{"compound": "Au(001) on YF3(001) (β-YF3 structure)", "method": "r²SCAN+rVV10", "interface spacing [Å]": 2.29}
{"compound": "Cu(111) on B2O3(01−11) (trigonal boria structure)", "method": "r²SCAN+rVV10", "interface spacing [Å]": 2.36}
{"compound": "Zn(0001) on Si3N4(10−10) (α-silicon nitride structure)", "method": "r²SCAN+rVV10", "interface spacing [Å]": 1.88}
{"compound": "Au(111) on Sr-ended SrZrO3(101) (orthorhombic perovskite structure)", "method": "r²SCAN+rVV10", "interface spacing [Å]": 2.57}
{"compound": "Ag (111)/LaAlO₃ (101̄0) interface", "method": "r²SCAN+rVV10", "interface spacing [Å]": 2.09}
{"compound": "Cd(0001) on TiO2(001) (anatase structure)", "method": "r²SCAN+rVV10", "interface spacing [Å]": 2.51}
{"compound": "Cu (001)/Ti-terminated PbTiO₃ (100) interface", "method": "r²SCAN+rVV10", "interface spacing [Å]": 2.00}
{"compound": "W (110)/LiNbO₃ (112̄0) interface", "method": "r²SCAN+rVV10", "interface spacing [Å]": 1.40}
{"compound": "Ru(0001) on SnO2-ended BaSnO3(001) (cubic perovskite structure)", "method": "r²SCAN+rVV10", "interface spacing [Å]": 2.20}
{"compound": "TiAl (101)/InTaO₄ (1̄11) interface", "method": "r²SCAN+rVV10", "interface spacing [Å]": 1.08}
{"compound": "Re (0001)/Sr-terminated SrSnO₃ (010) interface", "method": "r²SCAN+rVV10", "interface spacing [Å]": 2.43}
{"compound": "Al(111) on TaN(001) (rock salt structure)", "method": "r²SCAN+rVV10", "interface spacing [Å]": 2.10}
{"compound": "Cu (001)/zinc blende-type SiC (110) interface", "method": "r²SCAN+rVV10", "interface spacing [Å]": 1.84}
{"compound": "Rh (001)/ZrSiO₄ (100) interface", "method": "r²SCAN+rVV10", "interface spacing [Å]": 1.90}
{"compound": "Sn (100)/ZnO (112̄0) interface", "method": "r²SCAN+rVV10", "interface spacing [Å]": 2.31}
{"compound": "Hf (0001)/MgO (110) interface", "method": "r²SCAN+rVV10", "interface spacing [Å]": 2.28}